First-principles data

* V2WSi6 [C222]: DFT (PBEsol) density of states within about 0.2 eV of the Fermi energy 0.476 states/eV per atom, G_Hill 162.2 GPa, VRH Young's modulus 384.4 GPa, Voigt-Reuss-Hill Poisson ratio ν_VRH 0.185, polycrystalline longitudinal elastic wave velocity v_l 7.993 km s⁻¹, transverse wave speed c_T in a polycrystalline solid 4.970 km s⁻¹
* lutetium hafnium germanide (LuHfGe4) [Pm, no. 6]: DFT-LDA density of states within about 0.2 eV of the Fermi energy 0.284 states/eV per atom
* TaRh intermetallic [P4/mmm, no. 123]: HSE06 hybrid DFT density of states within about 0.2 eV of the Fermi energy 0.641 states/eV per atom, average electron speed at the Fermi level 7.131 10⁵ m/s
* Bi3Sb2Se [P-3m1, no. 164]: SCAN density of states within about 0.2 eV of the Fermi energy 0.597 states/eV per atom
* LiMn3S4F2 [P-3m1, no. 164]: rVV10 density of states within about 0.2 eV of the Fermi energy 0.386 states/eV per atom, spin polarisation in the vicinity of the Fermi level 65.20 %, G_Hill 18.10 GPa, VRH Young's modulus 48.09 GPa, elastic modulus C11 107.8 GPa, elastic modulus C12 61.96 GPa
* Sc2IrAg intermetallic [Fm-3m, no. 225]: vdW-DF-cx density of states within about 0.2 eV of the Fermi energy 0.601 states/eV per atom, average electron speed at the Fermi level 4.773 10⁵ m/s
* TiNbMoCu [F-43m]: r2SCAN+SOC density of states within about 0.2 eV of the Fermi energy 0.946 states/eV per atom, average electron speed at the Fermi level 3.466 10⁵ m/s
* HfAuLi2 [F-43m], on the lattice of HfAuZn2: vdW-DF3-opt2 density of states within about 0.2 eV of the Fermi energy 1.224 states/eV per atom, average electron speed at the Fermi level 1.444 10⁵ m/s
* FePt2Ni intermetallic [P4/mmm, no. 123], -2.25% uniaxial strain along [001]: r2SCAN+rVV10 density of states within about 0.2 eV of the Fermi energy 0.597 states/eV per atom, average electron speed at the Fermi level 4.247 10⁵ m/s, spin polarisation in the vicinity of the Fermi level -56.83 %, largest local spin magnetic moment μ_spin 3.437 μ_B
* Zr2CoNi intermetallic [P21/m, no. 11]: HISS density of states within about 0.2 eV of the Fermi energy 0.596 states/eV per atom
* Hf2VCN2 [Imm2, no. 44]: DFT (PBEsol) (remark: not the ground state; doubtful) density of states within about 0.2 eV of the Fermi energy 0.480 states/eV per atom, G_Hill 170.4 GPa, VRH Young's modulus 421.9 GPa, direction-averaged ω_p 4.724 eV, direction-averaged resistivity scaling figure of merit (ρ_0λ) 10.33 10⁻¹⁶ Ω m², Voigt-Reuss-Hill Poisson ratio ν_VRH 0.238
* MoSi2-type Ti2Pd [I4/mmm, no. 139]: r2SCAN+rVV10 density of states within about 0.2 eV of the Fermi energy 0.578 states/eV per atom, average electron speed at the Fermi level 4.475 10⁵ m/s
* TaMoS3Te [P3m1, no. 156]: rVV10 density of states within about 0.2 eV of the Fermi energy 0.484 states/eV per atom, G_Hill 27.70 GPa, VRH Young's modulus 70.91 GPa, elastic modulus C11 171.0 GPa, elastic modulus C12 49.00 GPa, elastic modulus C13 13.40 GPa
* Pd4AuSn intermetallic [C2/m, no. 12], +1.5% uniaxial strain along [001]: DFT (PBEsol) density of states within about 0.2 eV of the Fermi energy 0.418 states/eV per atom, E_strain 1.236 meV atom⁻¹, σ (uniaxial, tension positive) 1.537 GPa
* ScRhZnAu intermetallic [Pmmm, no. 47]: DFT (PBEsol) density of states within about 0.2 eV of the Fermi energy 0.487 states/eV per atom, average electron speed at the Fermi level 4.824 10⁵ m/s, G_Hill 48.06 GPa, VRH Young's modulus 130.4 GPa, direction-averaged ω_p 4.992 eV, direction-averaged resistivity scaling figure of merit (ρ_0λ) 11.88 10⁻¹⁶ Ω m²
* Mg3Pt2Ag intermetallic [P4/mmm, no. 123]: r2SCAN meta-GGA density of states within about 0.2 eV of the Fermi energy 0.251 states/eV per atom, direction-averaged ω_p 6.659 eV, ab-plane unscreened plasma frequency 6.261 eV, c-axis Drude plasma frequency 7.390 eV, direction-averaged resistivity scaling figure of merit (ρ_0λ) 12.17 10⁻¹⁶ Ω m², ρ_0λ within the basal plane 13.18 10⁻¹⁶ Ω m²
* strontium palladium phosphide (SrPd2P4) [I4/mmm, no. 139]: DFT (PBEsol) density of states within about 0.2 eV of the Fermi energy 0.180 states/eV per atom, G_Hill 35.49 GPa, VRH Young's modulus 95.73 GPa, elastic modulus C11 189.2 GPa, elastic modulus C12 51.77 GPa, elastic modulus C13 78.15 GPa
* MoIr intermetallic [P4/mmm, no. 123]: vdW-DF2 density of states within about 0.2 eV of the Fermi energy 0.588 states/eV per atom, average electron speed at the Fermi level 6.777 10⁵ m/s
* GdTeSe2O [P4/nmm, no. 129]: r2SCAN meta-GGA density of states within about 0.2 eV of the Fermi energy 0.128 states/eV per atom, spin polarisation in the vicinity of the Fermi level 0.49 %, largest local spin magnetic moment μ_spin 6.929 μ_B
* hafnium carbide (Hf3C2) [P-3m1, no. 164], on the lattice of Sc3C2: TM density of states within about 0.2 eV of the Fermi energy 0.666 states/eV per atom
* La2Cu2I [P-6m2], on the lattice of La2Ni2I: v2-sregTM density of states within about 0.2 eV of the Fermi energy 0.721 states/eV per atom
* Cr2Pt3 intermetallic [I4/mmm, no. 139]: r2SCAN meta-GGA (remark: doubtful: it relaxed to a cell whose proportions differ from the given one's by over 8%) density of states within about 0.2 eV of the Fermi energy 0.941 states/eV per atom, spin polarisation in the vicinity of the Fermi level 66.67 %, G_Hill 81.98 GPa, VRH Young's modulus 216.5 GPa, elastic modulus C11 294.2 GPa, elastic modulus C12 141.2 GPa
* nickel gallium arsenide (Ni6GaAs) [P4/mmm, no. 123]: HSE12s density of states within about 0.2 eV of the Fermi energy 0.428 states/eV per atom
* In3AlN3Sb [P3m1, no. 156]: LAK density of states within about 0.2 eV of the Fermi energy 0.103 states/eV per atom